Computed values

- RuCoSi4 (R-3m, #166): WC DOS near EF (about ±0.2 eV) 0.329 states/eV per atom